Calculations on V₂Re₂STe₇ (No. 156) with r2SCAN+rVV10 yield a net magnetization of 0.3 μB per atom.

With BLYP, we obtain for FeCo₂Rh (No. 62) a net magnetization of 1.5 μB per atom.

Calculations on PbNi₂Cl₆ (No. 162) with DD-RSH-CAM yield a net magnetization of 0.4 μB per atom.

With DFT (r2SCAN), we obtain for PbRhF6 (R-3) a net magnetization of 0.1 μB per atom.